Calculated properties

crystal	case	theory	remark	result
a-InGaZnO4 obtained at a quenching rate of 3 K ps⁻¹	O atom (bonded to 3 In and 1 Zn at 2.07 to 2.25 Å), quenched, defect-free, sample ID 3	HSE06 on r²SCAN geometries	such values missed their lab check; a learned potential made the glass	quadrupole coupling C_Q of ¹⁷O -1.94 MHz
amorphous phase of In-Ga-Zn-O with 4:2:3 cation stoichiometry	O atom (bonded to 1 In, 1 Ga and 1 Zn at 1.84 to 2.10 Å), quenched, defect-free, sample ID 4	HSE06 on r²SCAN geometries	such values missed their lab check; a learned potential made the glass	quadrupole coupling C_Q of ¹⁷O 4.70 MHz
amorphous phase of In-Ga-Zn-O with 2:3:1 cation stoichiometry	O atom (bonded to 1 In and 2 Ga; 2.95 Å from the defect) at interstitial H (charge -1; as a hydroxyl; nearest metals Zn at 2.5 Å, Ga at 2.6 Å, In at 2.8 Å, In at 2.9 Å and In at 3.0 Å)	r2SCAN meta-GGA	such values missed their lab check; a learned potential made the glass; metals trap two of the electrons, and in HSE06 such forms are almost never as stable as charge +1; includes a lasting rearrangement of the glass	quadrupole coupling C_Q of ¹⁷O 4.83 MHz; field-gradient asymmetry η 0.43
amorphous phase of In-Ga-Zn-O with 10:1:1 cation stoichiometry	O atom (bonded to 3 In and 1 Ga; 2.97 Å from the defect) at an O vacancy (charge 0; the missing O was bonded to 4 In; nearest metals In at 1.7 Å, In at 2.3 Å, In at 2.6 Å, In at 2.7 Å and Ga at 3.4 Å)	HSE06 on r²SCAN geometries	such values missed their lab check; a learned potential made the glass; it may ionize in a larger cell	quadrupole coupling C_Q of ¹⁷O 1.27 MHz
amorphous In-Ga-Zn oxide (In:Ga:Zn = 2:1:2)	O atom (bonded to 1 In and 2 Zn; 3.73 Å from the defect) at an O vacancy holding one H (charge -1; as H on metal; the missing O was bonded to 1 In, 1 Ga and 1 Zn; nearest metals Ga at 1.8 Å, Zn at 2.0 Å, In at 2.5 Å, Zn at 3.0 Å and Zn at 3.3 Å)	LAK on r²SCAN geometries	such values missed their lab check; a learned potential made the glass; it may ionize in a larger cell; metals trap two of the electrons, and in HSE06 such forms are almost never as stable as charge +1; includes a lasting rearrangement of the glass	quadrupole coupling C_Q of ¹⁷O 3.96 MHz
amorphous phase of In-Ga-Zn-O with 5:1:6 cation stoichiometry	O atom (bonded to 4 In; 2.74 Å from the defect) at interstitial H (charge -1; as H on metal; nearest metals Zn at 1.7 Å, In at 2.0 Å, In at 2.8 Å, In at 3.0 Å and Zn at 3.1 Å)	HSE06 on r²SCAN geometries	such values missed their lab check; a learned potential made the glass; usually not the lowest form at this charge	quadrupole coupling C_Q of ¹⁷O 1.83 MHz
amorphous phase of In-Ga-Zn-O with 2:1:1 cation stoichiometry	O atom (bonded to 3 In and 1 Zn at 2.03 to 2.29 Å), quenched, defect-free, sample ID 2	LAK on r²SCAN geometries	such values missed their lab check; a learned potential made the glass	quadrupole coupling C_Q of ¹⁷O 1.85 MHz
amorphous In-Ga-Zn oxide (In:Ga:Zn = 1:1:2)	O atom (neighbours Zn at 1.96 Å (which has 3 O), Zn at 2.07 Å (5 O), In at 2.11 Å (5 O), Zn at 2.16 Å (5 O), In at 2.63 Å (6 O); 2.66 Å from the defect) at interstitial H (charge -1; as H on metal; nearest metals Zn at 1.7 Å, Zn at 1.7 Å, Zn at 2.7 Å, In at 2.9 Å and Zn at 3.0 Å)	r2SCAN meta-GGA	such values missed their lab check; a learned potential made the glass; usually not the lowest form at this charge	quadrupole coupling C_Q of ¹⁷O -1.11 MHz; field-gradient asymmetry η 0.56